Calculated properties

Formula & Case & Method & Si–Sb(leaving group) Wiberg bond index & IAO charge on the central Si atom [e] & IAO charge q(Sb) of the leaving atom [e] \\
\hline
second transition state in the aqueous oxidation of the Si-Sb bond of Si(OH)3-SbH2 (a cluster model of antimony-doped silicon) by HO2⁻ & 3 further explicit waters, etchant at 1 mol/L, multistep oxidation; at this point: Sb-O forms, Si-Sb breaks, O-O breaks and H transfer & ωB97M-V/SMD//B3LYP-D4 & 0.51 & 1.69 & -0.18 \\